Computed values

## SrPbF₄ (P4/nmm, #129)
optB88-vdW results
m_h* (harmonic average over directions): 2.666 m_0

## ordered PbZr₀.₅Ti₀.₅O₃ (I4/m, #87)
DFT (PBE) results
m_h* (harmonic average over directions): 0.712 m_0